{"formula": "Ta replacing Co at the Σ11 (113)[1-10] STGB in fluorite-structure CoSi2", "case": "one solute atom per 0.94 nm²", "xc": "r2SCAN meta-GGA", "remark": "not checked against measurements; the host has moments that may be an artifact; the fracture surfaces are metastable", "ΔW_sep per solute atom (Rice-Wang), as-cleaved solute site, negative for embrittlement [eV]": 0.53, "change in work of separation per unit area (solute left in its as-cleaved position) [J/m^2]": 0.09, "as-cleaved fracture-surface segregation energy relative to substitutional solute in bulk CoSi2 (negative = attractive) [eV]": -1.23}
{"formula": "adsorbed Ta(CH2)(CH3)2Cl2 on ε-TaN(10-11) (N termination)", "xc": "RPBE//rev-vdW-DF2", "remark": "the same calculation in rev-vdW-DF2 missed its lab check", "formation energy (reference phases: Ta(s), CH4(g), HCl(g), H2(g)) [eV]": -0.66}